Computed values

SevenNet-0 (machine-learned potential) gives Zr₂AgZn₆ (P6/mmm) a lowest q = 0 optical phonon frequency ν_opt (minus sign if imaginary) of 47.48 cm^-1. HISS predicts that a sheet of ordered Hf₀.₅Ti₀.₅Se₁.₅Te₀.₅ (Pm) (1 ML) (remark: doubtful) has a calculated smallest direct gap of 0.458 eV. vdW-DF-C09 gives a (101) film of RuIrCu (t ≈ 10 Å, outermost Cu atoms replaced with Rh) a vacuum work function of 4.77 eV. mBEEF predicts that MgCu₂In (P6₃/mmc) (remark: doubtful: it includes the strain energy of another functional's geometry) has a ΔE_f of -0.17 eV/atom. SevenNet-l3i5 (machine-learned potential) gives P incorporated on the Se sublattice in Zr₃Zn₄Se (I4/mcm) (1 out of 4) a substitution energy E_sub of -0.36 eV. PET-OMat-S (machine-learned potential) gives a neutral Mn vacancy in MnCoB2 (Pmc21) (32-atom cell, from the pure elements) a defect formation enthalpy ΔH_f of 1.86 eV. PET-OMat-S (machine-learned potential) gives Li₂UN₂(11-20) (P-3m1) (3.4 Å slab) a specific surface energy of 0.80 J/m^2. DFT (r2SCAN) gives a substitutional Ti dopant in hcp cobalt (P6₃/mmc) (with 2.78% titanium) (remark: doubtful) a density of states within about 0.4 eV of the Fermi energy of 0.845 states/eV per atom, a spin polarization near E_F of -66.33 %, a net spin magnetisation per cell of 58.69 Bohr magnetons and a maximum site-projected spin moment of 1.861 Bohr magnetons. DFT (r2SCAN) gives La incorporated on the Sr sublattice (site 2 of 2) in Sr₃NbAl₂O₉ (P-3m1) (with 16.7% lanthanum) a density of states within about 0.4 eV of the Fermi energy of 0.283 states/eV per atom. PET-MAD-S 1.6 (machine-learned potential) gives Zr incorporated on the Sc sublattice in ScTiNi (Pnma) (1 out of 8) a substitution energy E_sub of 0.12 eV. DFT (r2SCAN) gives the (110) surface of Y8C4Bi (C2/m) (10.4 Å film) a calculated band gap of 0.00 eV. optB88-vdW gives neutral interstitial Li in ordered Si₀.₅Ge₀.₅ (P-1) (supercell of 32 atoms) a calculated largest spacing between adjacent energy levels near the Fermi level of 0.564 eV and a calculated HOMO-LUMO energy gap ΔE_HL of 0.000 eV. Experimentally, Si0.5Ge0.5 (alloy, amorphous) has an optical gap of 1.45 eV (film, hydrogenated a-Si,Ge:H, about 50 at.% Ge, glow discharge, Tauc plot).